Simulation summary

1. orthorhombic AgInSeTe [I212121, No. 24]: OFR2 mixing enthalpy with respect to I-42d AgInTe2 and I-42d AgInSe2 10.76 meV/atom